1. Pd7V in I4/mmm: r2SCAN mean Bader atomic volume of vanadium 9.8 Å3, mean Bader atomic volume of palladium 15.4 Å3